Simulation summary

[DFT-PBEsol] Ti_4/β-Si3N4(10-10), NH2 density 4.5 nm⁻², NH density 4.5 nm⁻², non-reacted adsorption configuration (remark: the same calculation in r2SCAN+rVV10 missed its lab check; may include a change of the surface itself; rests on an intact structure that is metastable against reacting with the surface; the flat form isn't level): E_upright/heaped − E_flat = 0.06 eV
[RPBE at r²SCAN's lattice] polar orthorhombic HfO2 [Pca21, No. 29], N(O)–Mg(Hf), C1-symmetric defect at the 3-fold O site, q = +2: average distance between the defect N atom and 2 neighboring O atoms = 1.371 Å
[DFT (r2SCAN)] hexagonal V2AlC [P63/mmc, No. 194], O(i), p(H2O) = p(H2) = 1 bar, assuming no compound formation (remark: not checked against measurements; beyond the dilute limit, so only a formal value): log₁₀ solubility of O (O/host atomic ratio) at 100 °C = 11.1, log₁₀ solubility of O (O/host atomic ratio) at 400 °C = 4.9, log₁₀ solubility of O (O/host atomic ratio) at 800 °C = 2.2
[r²SCAN ΔSCF on r²SCAN+rVV10 geometries] clean RuAl(110) slab, surface Ru atom (bonded to H, 6 Al and 4 Ru; level with the adsorbate-free surface's top heavy atom) beside intact adsorbed dicobalt hexacarbonyl tert-butylacetylene, adsorbed at a surface density of 1.00 × 10¹⁴ per cm² (remark: its lab check passed, but had no case like this; partly dissociated, with a bond stretched by over 18%; its calibration, in a metal, may not carry over; at best metastable, as a reacted form is lower): BE(Ru 3d5/2) relative to the Fermi edge with single-line experimental calibration = 278.58 eV